Simulation summary

[rigid-ion Morse (force field)] rutile GeO2, +4.5% shear strain between [001] and [110] (remark: without LO-TO splitting): maximum zone-center phonon frequency (no LO-TO splitting) = 978 cm⁻¹ [expt.: unstrained GeO2 (rutile, P42/mnm): highest zone-centre phonon 870 cm⁻¹ (B2g Raman)]
[LDA] In4BSb5 (Imm2), +0.5% biaxial strain in the (001) plane: calculated energy band gap = 0.00 eV
[PBEsol] BaLaZn2Si2 (P-3m1): average volume per atom = 23.7 Å3/atom
[PET-OMAD-S (machine-learned potential)] InGa (Cmcm): average volume per atom = 22.0 Å3/atom